DFT results

compound & symmetry & system & method & surface energy [J/m2] \\
\hline
La$_2$Ac(10$\bar{1}$0) slab & P6/mmm & - & PBE & 0.84 \\
TmCu2Si2 & I4/mmm & (101) surface & r²SCAN & 1.82 \\